DFT results

At the LAK ΔSCF on r²SCAN geometries level, an O atom (neighbours Ga at 1.95 Å (which has 4 O), Ga at 1.99 Å (5 O), Zn at 2.01 Å (4 O), In at 2.23 Å (5 O)) in a-InGaZnO4 (cooling rate 270 K/ps) (quenched sample no. 4, free of defects) (remark: not checked against measurements; a learned potential made the glass) shows an O 1s chemical shift in binding energy, referenced to the average of all O sites in the defect-free film of 0.18 eV.